Computed values

| formula | symmetry | case | method | surface energy [J/m²] |
|---|---|---|---|---|
| PZT 50/50(010) surface | Amm2, orthorhombic | 16.0 Å thick film | MACE-MPA-0 (machine-learned potential) | 0.63 |